First-principles data

Q: What does r2SCAN give for an In atom (bonded to 6 O; 2.82 Å from the defect) at interstitial H (charge -1; as a hydroxyl; nearest metals In at 2.7 Å, In at 2.8 Å, In at 2.8 Å, Ga at 2.8 Å and Ga at 2.9 Å) in low-density a-InGaZnO4 model with ρ = 4.75 g·cm⁻³ (remark: such values missed their lab check, which had only other elements; a learned potential made the glass; it may ionize in a larger cell; metals trap two of the electrons, and in HSE06 such forms are almost never as stable as charge +1; includes a lasting rearrangement of the glass)?
A: The ¹¹⁵In NMR quadrupolar coupling parameter C_Q is 192 MHz and the electric field gradient asymmetry parameter is 0.68.